GGA-PBE gives a (1 0 0) slab of LaSbOSe2 (#129) (d_slab = 4.1 Å) an electron affinity of 4.5 eV.
PBEsol+D3(BJ) gives Cs3BiAs2F18 (#147) a computed band gap of 2.9 eV.